DFT results

- an SnS-type monolayer of GeSe, at -2% biaxial strain, in a form with the polar displacement turned along the zigzag axis, on the polar form's lattice: r2SCAN (remark: not checked against measurements; the gap closes away from the polar form, so it's sensitive to the k-mesh) total-energy difference E − E(polar) 622.89 meV per 4-atom cell